Simulation summary

When the Σ43 (335)[1-10] symmetric tilt grain boundary in rock-salt TiN is calculated with LAK + Landauer transport (remark: the same calculation in r2SCAN missed its lab check on pure metals' clean boundaries), the resistance-area product is 1.23 fΩ m², the electron reflection coefficient R (mean) is 61.6 % and the Landauer–Büttiker conductance per unit area is 0.5007 ×10¹⁵ S/m².